{"formula": "reaction Ni(dmap)2(g) + 2 SiH4(g) → NiSi2(s) + CH3N(CH3)CH2C(CH3)O(g) + CH3CHCH2(g) + CH3NCH2(g) + 4 H2(g) + H2O(g)", "case": "dmap: 1-dimethylamino-2-propoxide", "xc": "RPBE//rev-vdW-DF2", "remark": "this method missed its lab check, putting depositions too far uphill", "ΔE_elec of reaction [eV]": -0.81, "reaction free energy ΔG(T = 200 °C, p_i = 1 bar for each gas) [eV]": -5.00, "reaction free energy ΔG(T = 300 °C, p_i = 1 bar for each gas) [eV]": -5.78, "reaction free energy ΔG(T = 400 °C, p_i = 1 bar for each gas) [eV]": -6.58}
{"formula": "reaction Rh(C2H4)2Cp(g) + 2 Al(CH3)3(g) → RhAl(s) + AlCp(g) + 3/2 CH2CHCCH(g) + 2 C2H4(g) + 6 H2(g)", "xc": "optB88-vdW//rev-vdW-DF2", "remark": "this method missed its lab check, putting depositions too far uphill", "ΔE_elec of reaction [eV]": 5.26, "reaction free energy ΔG(T = 200 °C, p_i = 1 bar for each gas) [eV]": -0.09, "reaction free energy ΔG(T = 300 °C, p_i = 1 bar for each gas) [eV]": -0.97, "reaction free energy ΔG(T = 400 °C, p_i = 1 bar for each gas) [eV]": -1.85}